An O atom (bonded to 3 Ga; to 3 Ga and 1 Zn without the defect; 1.96 Å from the defect) at an O vacancy (charge +2; the missing O was bonded to 1 In, 1 Ga and 1 Zn; nearest metals Zn at 2.0 Å, Ga at 2.3 Å, In at 2.5 Å, Ga at 3.1 Å and Ga at 3.3 Å) in non-crystalline InGaZnO4 was studied in LAK on r2SCAN geometries (remark: such values missed their lab check; a learned potential made the glass), where its quadrupole coupling C_Q of ¹⁷O equals 3.32 MHz.